Simulation summary

Within HSE06 hybrid DFT, Au_Si–F_i in Si-I (charge -1, spin 1/2, about Cs symmetry, nucleus: Si with 3 Si at 2.32 to 2.36 Å and 1 Au at 2.43 Å, with the most spin) (remark: sensitive to the k-mesh; the isotropic part lacks core polarization) is found to have an isotropic ²⁹Si hyperfine coupling a of -201 MHz and an axial ²⁹Si hyperfine coupling b (A∥ = a + 2b) of -33.0 MHz.